Computed values

With GGA-PBEsol, we obtain for the (11-20) surface of MgZn2O3 (P-3m1) (9.0 Å film) an E<sub>vac</sub> − E<sub>CBM</sub> of 4.2 eV.

Calculations on Cu<sub>2</sub>V (101) (I4/mmm) (9.8 Å film) with GGA-PBEsol yield a work function φ of 4.6 eV.

With TM, we obtain for Ru2CoNiAl4 (I4/mmm) (remark: doubtful: it includes the strain energy of another functional's geometry) an enthalpy of formation of -0.6 eV atom⁻¹.

Calculations on Ir<sub>2</sub>La<sub>5</sub>Zn<sub>5</sub> (100) (C2/m) (11.5 Å film) with HSE12s yield a work function φ of 2.6 eV.

Calculations on Ag<sub>4</sub>CaPd<sub>2</sub> (I4/mmm) with LDA yield a DOS near E<sub>F</sub> (about ±0.4 eV) of 0.340 states/eV per atom.

Calculations on 1T-PdTe<sub>2</sub> with r2SCAN+rVV10 yield a DOS near E<sub>F</sub> (about ±0.4 eV) of 0.429 states/eV per atom.

With r²SCAN, we obtain for As<sub>2</sub>W (010) (Cmc2<sub>1</sub>) (11.7 Å film) a DOS near E<sub>F</sub> (about ±0.2 eV) of 0.351 states/eV per atom.

Calculations on O<sub>16</sub>Sn<sub>3</sub>TiZr<sub>4</sub> (Pmm2) with HSE06 yield a ρ of 5.814 g/cm^3, a nearest-neighbor distance averaged over all atoms of 2.049 angstrom, an a-axis lattice constant of 3.191 angstrom, a lattice constant b of 6.781 angstrom, a lattice parameter c of 13.53 angstrom and an average distance from Ti to its 6 nearest neighbors of 2.006 angstrom.

With r2SCAN+D3(BJ), we obtain for Ag<sub>2</sub>GeS<sub>2</sub>Se (100) (Cmc2<sub>1</sub>) (11.8 Å film) a surface energy per unit area of 0.3 J m⁻².

With HSE06, we obtain for Co<sub>3</sub>MoNb<sub>3</sub> (P6mm) a calculated energy gap of 0.0 eV.

With r²SCAN, we obtain for Ge substituting for Al in MgInAlSe4 (I-4) (1 in 8) a total spin magnetic moment of the cell of 1 μ_B and a maximum local spin moment of 0.169 μ_B.

Calculations on a neutral vacancy on the Ni sublattice in AlNi<sub>3</sub> (P6<sub>3</sub>/mmc) (24-atom cell, Ni-rich) with r²SCAN yield a defect formation energy of 1.6 eV.